{"compound": "SrV(BO3)2 (10-1)", "space_group": "No. 2", "system": "O termination above a half layer of Sr and B, from the bulk band edges", "method": "HSE06", "ionization potential [eV]": 6.83}
{"compound": "CdZnSe2", "space_group": "Pnma", "system": "(015) surface, ending in Zn over Se, from the bulk band edges", "method": "r2SCAN+rVV10", "ionization potential [eV]": 5.43}
{"compound": "CuAlSeS (011)", "space_group": "No. 24", "system": "Cu termination above S, from the bulk band edges", "method": "HSE06", "ionization potential [eV]": 6.01}
{"compound": "BaY2Si2O7F2", "space_group": "P-1", "system": "(001) surface, ending in Y over F, from the bulk band edges", "method": "r2SCAN", "ionization potential [eV]": 6.21}
{"compound": "BiAsN (001)", "space_group": "No. 8", "system": "Bi termination above As, from the bulk band edges", "method": "HSE06", "ionization potential [eV]": 3.79}
{"compound": "barium monoferrite (BaFe2S4)", "system": "(100) surface plane, S termination above S and BaFe2, from the bulk band edges", "method": "HSE06", "ionization potential [eV]": 6.59}
{"compound": "ZrVO4 (112)", "space_group": "No. 88", "system": "O termination above 2 O, from the bulk band edges", "method": "r2SCAN+U", "ionization potential [eV]": 5.79}
{"compound": "BaCoF5 (100)", "space_group": "No. 19", "system": "F termination above F (out of CoF), Ba, Co (out of CoF) and F, from the bulk band edges", "method": "r2SCAN+U", "ionization potential [eV]": 8.21}
{"compound": "Ba8HfTi7O24", "space_group": "I4mm", "system": "(110) surface, ending in half a plane of O over Ba4HfTi3O4, from the bulk band edges", "method": "HSE06", "ionization potential [eV]": 7.01}
{"compound": "Y(NO3)3", "space_group": "P21/c", "system": "(101) surface, ending in half a plane of O over half a plane of N2O4, YO, half a plane of O and NO, from the bulk band edges", "method": "HSE06", "ionization potential [eV]": 9.39}
{"compound": "Mg2InSbN4 (110)", "space_group": "No. 31", "system": "InN termination above MgN, from the bulk band edges", "method": "HSE06", "ionization potential [eV]": 5.62}
{"compound": "Zn5TeSe4", "space_group": "R3m", "system": "(11-20) surface, ending in Zn5TeSe4 over Zn5TeSe4, from the bulk band edges", "method": "r2SCAN", "ionization potential [eV]": 5.12}
{"compound": "SrBr2·H2O (100)", "space_group": "No. 62", "system": "Br termination above BrH, from the bulk band edges", "method": "r2SCAN", "ionization potential [eV]": 7.14}
{"compound": "Sr2SnSbAs", "space_group": "P21/m", "system": "(100) surface, ending in SnSb over Sr, from the bulk band edges", "method": "HSE06", "ionization potential [eV]": 4.06}
{"compound": "MgGaMoO4 (001)", "space_group": "No. 74", "system": "Ga termination above Mo2O4, from the bulk band edges", "method": "HSE06", "ionization potential [eV]": 5.27}
{"compound": "β-Gd2B4O9 (100)", "system": "a half layer of B termination above O, from the bulk band edges", "method": "HSE06", "ionization potential [eV]": 7.33}
{"compound": "BaCa6O(PO4)4 (01-12)", "space_group": "No. 166", "system": "a half layer of BaO termination above 2 O, from the bulk band edges", "method": "HSE06", "ionization potential [eV]": 5.73}
{"compound": "(H3O)2ZrF6 (010)", "space_group": "No. 15", "system": "2 H termination above 2 F, from the bulk band edges", "method": "r2SCAN+rVV10", "ionization potential [eV]": 9.26}
{"compound": "2H-barium nickelate (20-21)", "space_group": "No. 194", "system": "a half layer of Ni termination above O, from the bulk band edges", "method": "r2SCAN+U", "ionization potential [eV]": 5.70}
{"compound": "lithium tantalate (011)", "space_group": "No. 62", "system": "a half layer of O termination above a half layer of Li, a half layer of O and TaO, from the bulk band edges", "method": "HSE06", "ionization potential [eV]": 8.76}
{"compound": "Sr3Fe2O5 (011)", "space_group": "No. 71", "system": "a half layer of O termination above Fe, O and Sr, from the bulk band edges", "method": "r2SCAN+U", "ionization potential [eV]": 4.40}
{"compound": "cesium tungstate (101)", "space_group": "No. 62", "system": "2 O termination above Cs, from the bulk band edges", "method": "HSE06", "ionization potential [eV]": 6.99}
{"compound": "ordered Sr0.5Ca0.5Te (10-14)", "space_group": "No. 166", "system": "SrCaTe2 termination above SrCaTe2, from the bulk band edges", "method": "HSE06", "ionization potential [eV]": 4.92}
{"compound": "LaAsTe (102)", "space_group": "No. 62", "system": "a half layer of As termination above As, from the bulk band edges", "method": "r2SCAN+rVV10", "ionization potential [eV]": 5.08}
{"compound": "Ca2VN3 (010)", "space_group": "No. 15", "system": "2 Ca termination above 2 N, from the bulk band edges", "method": "HSE06", "ionization potential [eV]": 3.11}
{"compound": "umbite (K2ZrSi3O9·H2O)", "system": "(001) surface plane, H termination above H, O, a half layer of O, Si, a half layer of O, KO and KO, from the bulk band edges", "method": "HSE06", "ionization potential [eV]": 9.15}
{"compound": "moissanite-6H (silicon carbide)", "system": "(10-10) surface plane, SiC termination above SiC, from the bulk band edges", "expt.": "SiC (phase not stated): ionisation energy 6.5 eV (approximate value)", "method": "r2SCAN", "ionization potential [eV]": 5.91}
{"compound": "Na2NiCrF7", "space_group": "Imma", "system": "(011) surface, ending in 2 F (out of 3 F) over F, from the bulk band edges", "method": "r2SCAN+U", "ionization potential [eV]": 7.45}
{"compound": "ordered Cd0.5Zn0.5Se0.5S0.5 (11-20)", "space_group": "No. 156", "system": "CdZnSeS termination above CdZnSeS, from the bulk band edges", "method": "r2SCAN", "ionization potential [eV]": 6.05}
{"compound": "BiRuO4 (301)", "space_group": "No. 15", "system": "BiRuO4 termination above BiRuO4, from the bulk band edges", "method": "HSE06", "ionization potential [eV]": 6.92}
{"compound": "CuAlTeS (110)", "space_group": "No. 9", "system": "Te termination above Al, from the bulk band edges", "method": "r2SCAN", "ionization potential [eV]": 5.38}
{"compound": "ordered Ba0.5Ca0.5Ga2O4 (100)", "space_group": "No. 44", "system": "O termination above Ga2O2, from the bulk band edges", "method": "r2SCAN", "ionization potential [eV]": 7.04}